{"formula": "RuCo2Al", "sg": "Fm-3m", "case": "(110) surface, 4.1 Å film", "xc": "PBEsol", "DOS within ~0.2 eV of E_F [states/eV per atom]": 1.177, "spin polarization near E_F [%]": -0.58, "largest local magnetic moment (spin contribution) [Bohr magnetons]": 1.119}
{"formula": "germanium-III", "case": "Ag on a lattice site (site 1 of 2), sublattice concentration 1/48", "xc": "vdW-DF2", "remark": "doubtful: it includes the strain energy of another functional's geometry", "ΔE_sub [eV]": 1.3}
{"formula": "Fe₂Co₃Ge", "sg": "P3̄m1, trigonal", "case": "Ni substitutional on Fe (site 2 of 3), sublattice concentration 1/12", "xc": "MACE-MPA-0 (machine-learned potential)", "ΔE_sub [eV]": 0.3}
{"formula": "Sc₂RuBi", "sg": "P4/mmm, tetragonal", "xc": "MACE-MPA-0 (machine-learned potential)", "formation enthalpy [eV per atom]": -0.5}